γ-copper pyrovanadate by r²SCAN+U => gain of the lowest order found, collinear or not, over the try's own 0.0 meV per magnetic atom, gain of a non-collinear order with the crystal held 0.0 meV per magnetic atom, gain of a non-collinear order over the lowest collinear one 0.0 meV per magnetic atom, gain of a non-coplanar order over the lowest flat or collinear one 0.0 meV per magnetic atom, lead of the lowest order, collinear or not, over parallel spins 4 meV per magnetic atom, magnetisation with spins free to turn 0.00 T